Calculated properties

4H-SiC (P6$_{3}$mc), Li in an interstitial position (Li$_\text{i}$), in the lowest form on its migration path by r²SCAN (remark: a rival form or path lies close; not checked against measurements) => lowest principal value of the elastic dipole (positive if it expands the crystal) (charge +1, Fermi level at the valence band top) 3.9 eV, middle principal value of the elastic dipole (positive if it expands the crystal) (charge +1, Fermi level at the valence band top) 8.5 eV, highest principal value of the elastic dipole (positive if it expands the crystal) (charge +1, Fermi level at the valence band top) 8.5 eV
monoclinic HfO2 (P21/c), Ta on Hf's site, in its lowest form at each charge by HSE06 (remark: the supercell may bias an open shell's anisotropy; not checked against measurements) => lowest principal value of the elastic dipole (positive if it expands the crystal) (charge 0) -5.1 eV, middle principal value of the elastic dipole (positive if it expands the crystal) (charge 0) -2.3 eV, highest principal value of the elastic dipole (positive if it expands the crystal) (charge 0) -0.4 eV